DFT results

ωB97M-V/SMD//B3LYP-D4 run on first intermediate in the aqueous cleavage of the Mo-N bond of MoO2(OH)-NHMoO2OH (a cluster model of the oxidised surface of a nitride of Mo) by H3PO4, 3 further explicit waters, etchant at 1 mol/L, a path on which the metal first binds the new group; at this point: with the bond whole and a new group other than water on the metal finished: Mo-N Wiberg bond order (bond to the leaving group) = 0.42, IAO partial charge of the central Mo = 1.86 e, IAO-derived partial atomic charge on the N being displaced = -0.94 e